DFT results

## cubic SrMnIn3 (Pm-3m, #221), -1% uniaxial strain parallel to [001]
r2SCAN meta-GGA results
net magnetization: 0.00 μB per atom

## trigonal Fe9Al2Ga (P-3m1, #164)
DFT (PBEsol) results
net magnetization: 1.70 μB per atom

## tetragonal Mo4IrCoSi2 (P-4m2, #115)
HSE06 hybrid DFT results
net magnetization: 0.22 μB per atom

## tetragonal Ti2FeAuCo2Al2 (P-4m2, #115)
DFT (PBEsol) results
remark: not the ground state
net magnetization: 0.15 μB per atom

## rhombohedral Mg2Fe3Ga (R-3m, #166)
HSE06 hybrid DFT results
net magnetization: 1.33 μB per atom

## tetragonal GdPtPO (P4/nmm, #129)
DFT (PBEsol) results
net magnetization: 1.73 μB per atom

## Fe8Pt6CoPd (P-1), at 10 GPa
HSE06 hybrid DFT results
net magnetization: 1.94 μB per atom

## tetragonal TiRhCoIn (I-4m2, #119)
vdW-DF-cx results
net magnetization: 0.00 μB per atom

## cubic Be5Fe (F-43m, #216), [001] axis strained by +3%, remaining dimensions unchanged
optB88-vdW+SOC results
net magnetization: 0.23 μB per atom

## VZnGa (P63/mmc)
DFT-LDA results
net magnetization: 0.31 μB per atom

## hexagonal ScFe5 (P6/mmm, #191), +3% shear deformation between [1-100] and [11-20]
DFT (PBEsol) results
net magnetization: 1.42 μB per atom

## rhombohedral TiMnO3 (R3c, #161)
HSE06 hybrid DFT results
net magnetization: 0.00 μB per atom